| Compound | Symmetry | Case | Functional | Remark | Result | observed |
|---|---|---|---|---|---|---|
| orthorhombic AgGe2Te3(103) surface | Immm, orthorhombic | - | RPBE | - | RPBE-calculated adsorption energy E_ads for CO -0.01 eV | - |
| monoclinic MoErO4Cl | C2/m, monoclinic | - | r2SCAN | 4f moments left out | net magnetization 0.00 μB/atom | - |
| orthorhombic W3Fe2Li2O12 | Pbcn, orthorhombic | - | r2SCAN | - | V/N 15.1 Å^3/atom | - |
| tetragonal BeMgTe2 | I-42d, tetragonal | - | DD-RSH-CAM with spin-orbit coupling | - | theoretical lowest direct band-to-band transition energy minus band gap in DD-RSH-CAM 0.00 eV | - |
| cubic Co4TaZr(100) surface | F-43m, cubic | - | r2SCAN | - | surface energy 2.58 J/m² | - |
| LiWO3 | R3c | (11-20) surface | r2SCAN | - | surface energy 1.46 J/m² | - |
| RbNdW2O8 | C2/c | neutral O vacancy, O-rich | r2SCAN | - | formation energy E_f 5.47 eV | - |
| tetragonal Pd3Mn | P4/mmm, tetragonal | - | r2SCAN | - | site magnetic moment (max.) 4.05 Bohr magnetons; volume magnetization μ_0M 0.00 T; unsigned degree of spin polarisation at E_F 0.00 %; energy by which FM order is favored over the best competing order -179 meV per magnetic atom | Pd3Mn (long-period Cu3Au-type superlattice, I4/mmm): ordered moment = 4.1 μB (powder, for Mn, neutron diffraction) |
| orthorhombic TcZr2(011) surface | Cmcm, orthorhombic | - | r2SCAN | - | workfunction 3.47 eV | - |
| CaGa2O(BO3)2 | R32 | - | HSE06 | - | V/N 13.8 Å^3/atom | - |
| orthorhombic Sn4Ir3 | Pnma, orthorhombic | - | r2SCAN | - | G-modulus 59 GPa; modulus of elasticity 156 GPa | - |
| CoAl2 | Fm-3m | - | r2SCAN | - | net magnetization 0.00 μB/atom | - |